2×1-reconstructed Si(100) with both atoms of each dimer terminated by one H apiece, reaction Si-H* + Si2Cl6 → Si-Si(SiCl3)Cl2* + HCl, lateral cell area: 1.18 nm² by rev-vdW-DF2//r2SCAN+rVV10 (remark: r2SCAN+rVV10 missed its lab check on barriers) => transition-state energy relative to the adsorbed state 1.73 eV, transition-state energy relative to the separated reactants 1.27 eV
amorphous SiO2 with 4.1 OH per nm², reaction O-H* + PH2(tBu) → O-PH(tBu)* + H2 (PH2(tBu) = (tert-butyl)phosphine), 1.45 nm² cell by HSE06-D3(BJ)//r2SCAN+rVV10 (remark: r2SCAN+rVV10 missed its lab check on barriers; one patch of a glass that a learned potential made; the slab has a lower form) => transition-state energy relative to the adsorbed state 2.92 eV, transition-state energy relative to the separated reactants 1.94 eV